Calculated properties

According to DFT-PBEsol, a (100)-oriented surface of hafnium chromium silicide (Hf2CrSi2) (P4/mbm) (6.4 Å thick layer) has a net spin moment of 0.47 Bohr magnetons per atom.
At the DFT-HSE06 level, a (100)-oriented surface of CaFe2SiP (I4mm) (7.7 Å thick layer) shows a net spin moment of 1.00 Bohr magnetons per atom.